pseudomorphic Al0.25Ga0.75N on GaN(0001), Ga atom (bonded to 3 N at 1.88 Å; 2.0 Å from the defect's centre; 3.5 Å into the GaN from the interface at the N face (000-1) of GaN) at interstitial H (charge +1; 5.4 Å into the GaN from the interface at the N face (000-1) of GaN) in a stack by r²SCAN ΔSCF on HSE06 geometries (remark: atoms' shifts narrowly missed their lab check; one small model of the interface; the alloy is an ordered stand-in) → Ga 2p binding energy minus its average over interior sites of the GaN without the defect 1.08 eV
isolated Cu atom on defective free-standing ML 1H-TaS2 (one V_S, upper S sublayer) by r²SCAN+rVV10 on rev-vdW-DF2 geometries (remark: this method missed its lab check; noisy, as this method makes the sheet falsely magnetic) → adsorption energy at the most stable site, relative to the isolated atom (positive = bound) 3.28 eV, saddle-point energy for permeation relative to the free atom -0.67 eV, energy change from an adatom on the pristine sheet to the most stable site -0.04 eV, relative energy of the pass-through transition state (zero: adatom on pristine sheet) 2.57 eV
the gas-phase reaction TaF4(NEt2) → TaF4(NHEt) + C2H4 by transition-state theory on ωB97M(2)//PBE0-D3(BJ) (remark: not checked against measurements) → base-10 logarithm of the high-pressure limiting rate constant (in s⁻¹) at 200 °C -18.2, base-10 logarithm of the high-pressure limiting rate constant (in s⁻¹) at 300 °C -12.6, base-10 logarithm of the high-pressure limiting rate constant (in s⁻¹) at 400 °C -8.6
gas-phase dissociative electron attachment e⁻ + PdH(acac) → Pd(acac)⁻ + H, acac: acetylacetonato by PBE0-D3(BJ)//ωB97X-D3(BJ) (remark: not checked against measurements) → thermochemical reaction threshold ΔE(0 K) 1.46 eV
the gas-phase dissociation RuCl(CO)4⁺ → Ru(CO)4 + Cl⁺ by ωB97M-V//ωB97X-D3(BJ) (remark: not checked against measurements) → dissociation energy D_0 8.41 eV
gaseous SnEtCl, name: chloro(ethyl)tin by ωB97X-D3(BJ) → vibrational zero-point energy 1.787 eV
clean Ir(111) surface, surface Ir atom (bonded to 9 Ir, and to O of the adsorbate; level with the adsorbate-free surface's top heavy atom; one of 2 alike) beside intact adsorbed CF3COOH, at a coverage of 0.98/nm² by PBEsol ΔSCF on r²SCAN+rVV10 geometries (remark: its lab check passed, but had no case like this) → Ir 4f7/2 binding energy (referenced to the Fermi level, calibrated to one measured line) 60.65 eV, binding energy offset of the iridium 4f7/2 photoemission peak from the substrate's own peak -0.16 eV
gas-phase reaction AlCl2(hmds) → AlCl2 + hmds, hmds: bis(trimethylsilyl)amido by a collision-limit estimate on ωB97M(2)//PBE0-D3(BJ) (remark: not checked against measurements) → log10(k∞,max/s⁻¹) at 200 °C -31.9, log10(k∞,max/s⁻¹) at 300 °C -22.7, log10(k∞,max/s⁻¹) at 400 °C -16.3
TiHI3* + H* -> TiI3* + H2* step on the Al-terminated Al3Ti(110) slab by harmonic transition-state theory on optB88-vdW//rev-vdW-DF2 (remark: the same calculation in rev-vdW-DF2 missed its lab check on barriers; the saddle is only one stage's, and another may be higher; DFT didn't follow the whole path) → log10 of the forward rate constant in site⁻¹ s⁻¹ at 200 °C and unit coverages 4.8, log10 of the forward rate constant in site⁻¹ s⁻¹ at 300 °C and unit coverages 6.6, log10 of the forward rate constant in site⁻¹ s⁻¹ at 400 °C and unit coverages 7.8, log10 of the reverse reaction rate per site in s⁻¹ at unit coverages and 300 °C 6.8
hexafluoroacetylacetone (enol) adsorbed on TiN(111), with a full layer of O in the places of the next N, intact molecule, surface coverage 1.08 nm^-2 by r²SCAN+rVV10 (remark: an idealized termination; a bond of the surface opens) → E_def,surf 2.16 eV, molecular deformation energy on adsorption 0.87 eV, ΔE_int of the deformed adsorbate and slab -4.00 eV, non-local dispersion part of the adsorption energy -0.44 eV
YPt2Si2 (I4/mmm), r2SCAN-optimized geometry by r²SCAN + SOC → ρ₀λ product along a (constant mean free path approximation) 13.5 ×10⁻¹⁶ Ω m², (ρ₀λ)_c, constant mean free path 10.1 ×10⁻¹⁶ Ω m², resistivity-mean free path product ρλ in the constant-λ approximation (from the orientationally averaged conductivity) 12.1 ×10⁻¹⁶ Ω m²
aqueous [MoO3(C9H6NO)(OH)]²⁻, distorted octahedral, singlet, ligand bound by 1 phenolic O and 1 ring N; ligand, in any protonation state: 8-hydroxyquinolinate by ωB97M-V/SMD//B3LYP-D4 with no outer waters → HOMO level -7.550 eV, LUMO energy level (E_LUMO, potentially a diffuse state) 0.409 eV, gas-to-solution transfer energy (continuum solvent model) -885.7 kJ/mol, electric dipole moment with respect to the center of mass 21.09 D
clean Mo(110) surface, reaction [C6H5N]H* + MoO2Br2 → [C6H5N]MoO2Br* + HBr at a full inhibitor layer of aniline (bound by aniline → C6H6N* + ½ H2; 2.6 per nm²), slab cell with a surface area of 1.54 nm² by r²SCAN+rVV10 → H–Br distance between the reacting atoms in the transition state 1.54 Å, Mo–N distance between the reacting atoms in the transition state 1.88 Å, N–H distance between the reacting atoms in the transition state 1.63 Å, Mo–Br distance between the reacting atoms in the transition state 3.88 Å
quartz (SiO2) (P3221), boron atom occupying a silicon lattice site next to a gallium atom occupying a silicon lattice site, charge -1, spin 1/2, about C1 symmetry, nucleus: Si with 4 O at 1.59 to 1.63 Å, 3.77 Å from the atom with the most spin by hybrid DFT (HSE06) (remark: the isotropic part lacks core polarization) → weakest principal silicon-29 hyperfine coupling -0.07 MHz, intermediate-magnitude principal value of the ²⁹Si hyperfine tensor 0.72 MHz, ²⁹Si A-tensor eigenvalue of greatest magnitude 0.82 MHz
surface reaction RuOF4(ads) + Si(CH3)3(ads) → RuOF3(ads) + SiF(CH3)3(ads) on Ru(0001) by rev-vdW-DF2 (remark: this method missed its lab check; no saddle, as the path falls straight to the products; further bonds break past the saddle) → ΔE_max of the proposed path vs. separately adsorbed reactants 0.23 eV
c-Si, carbon-vacancy complex, total magnetic moment 1 μB for q = -1 and 0 μB for q = -2 by hybrid DFT (HSE06) (remark: the spin is unsure; such energies were too low in their lab check) → vertical photoionisation energy for electron release from charge state -2 0.41 eV, vertical emission energy for radiative hole capture at charge state -2 0.73 eV
in-layer Se interstitial in free-standing 2H Janus WSSe monolayer by rev-vdW-DF2 (remark: the same atoms are lower as another defect; such values missed their lab check) → (0/-) charge transition level above the VBM 1.98 eV, (0/-) charge transition level below the CBM -0.23 eV, (0/-1) transition level referenced to vacuum -3.66 eV, (-/2-) charge transition level above the VBM 2.23 eV, (-/2-) charge transition level below the CBM -0.49 eV, (-1/-2) transition level referenced to vacuum -3.41 eV
SiCl4 adsorbed on 4H-SiC(0001), with one H on each top Si atom, coverage 1.02 per nm², intact by ωB97M-V//r²SCAN+rVV10 (remark: not checked against measurements) → Ead (negative values indicate attraction to the surface) -0.36 eV
substitutional P on the Al site at the Σ3 (111)[1-10] symmetric tilt grain boundary of CsCl-type RhAl, one impurity atom per 0.61 nm² by DFT (PBEsol) (remark: not checked against measurements; the fracture surfaces are metastable) → ΔW_sep per solute atom (Rice-Wang), solute at the most stable site of either fracture surface, negative for embrittlement -1.36 eV
HgPt2Se3 (P-3m1), r2SCAN structure by PBEsol + Boltzmann transport with a constant mean free path (remark: the same calculation in r2SCAN missed its lab check) → ordinary low-field Hall coefficient RH for B ∥ a at 295 K (negative for electrons) -16.7 ×10⁻¹⁰ m³/C, low-field ordinary Hall coefficient RH at 295 K for B ∥ c -21.6 ×10⁻¹⁰ m³/C, direction-averaged ordinary low-field Hall coefficient RH at 295 K (negative for electrons) -18.3 ×10⁻¹⁰ m³/C
the gas-phase dissociation YH(OEt)2⁺ → YH(OEt) + OEt⁺ (rearranged) by ωB97M-V//ωB97X-D3(BJ) (remark: not checked against measurements) → dissociation energy D_0 2.91 eV
erbium-doped HfO2 in the polar Pca2_1 phase, Er on 18.8% of cation sites with compensating V_O on 4.69% of O sites, stress-free, Hf26Er6O61 SQS supercell, one configuration by r²SCAN+rVV10 (remark: the polar phase is strongly distorted; linear only in small fields) → mean static relative permittivity at constant strain 25.0, κ along the long axis a (static, fixed strain) 20.6, clamped static relative permittivity along b 23.5, static relative permittivity εr along the polar c-axis at constant strain 30.9
fivefold-coordinated site on GaF3(01-12), reaction Ga(NMe2)* + F* + HNMe2(g) → Ga(NMe2)2* + HF(g) at a top Ga atom (originally bonded to 5 F), A = 2.01 nm² per surface cell by RPBE//r²SCAN+rVV10 (remark: not checked against measurements; a state may be metastable; a structure isn't fully relaxed; its electronic state is in doubt) → ΔE_uptake of the ligand -0.22 eV
HfBi2 (Pnnm), DFT-r2SCAN optimised structure, c0 < a0 < b0 by DFT (PBEsol) (remark: without dispersion, so weakly bound layers or chains may lie too far apart) → G/A (ballistic) across (001) 0.125 ×10¹⁵ S/m², G/A (ballistic) across (100) 0.0838 ×10¹⁵ S/m², G/A (ballistic) across (010) 0.134 ×10¹⁵ S/m², G/A (ballistic) across (110) 0.0996 ×10¹⁵ S/m², G/A (ballistic) across (101) 0.120 ×10¹⁵ S/m², G/A (ballistic) across (011) 0.127 ×10¹⁵ S/m²